## stannite Cu2ZnGeS4 (I-42m), (102) surface
r2SCAN meta-GGA results
surface energy: 0.57 J/m²

## MnP4O11 (P21/c), (10-1) surface
r2SCAN+U results
surface energy: 0.62 J/m²

## ordered FeGa0.2Al0.8(110) surface (P4/mmm)
r2SCAN meta-GGA results
surface energy: 1.81 J/m²

## ZrTi2Ni(131) surface (Cmcm), spin polarization neglected
r2SCAN meta-GGA results
surface energy: 2.23 J/m²

## YInSe2 (R-3m), (0001) surface
r2SCAN+rVV10 results
surface energy: 0.23 J/m²

## digallium tritelluride(010) surface (Cc)
r2SCAN+rVV10 results
surface energy: 0.43 J/m²

## lithium nickel phosphate(121) surface (Pnma)
r2SCAN+U results
surface energy: 1.00 J/m²

## V2Cr2C3(001) surface (C2/m)
r2SCAN meta-GGA results
surface energy: 2.14 J/m²